First-principles data

Rb2HgSe2(110) (Pbam), atoms: as cut by band alignment in G0W0 (on r2SCAN's bands) -> G0W0 ionization potential 4.88 eV, G0W0 electron affinity 1.28 eV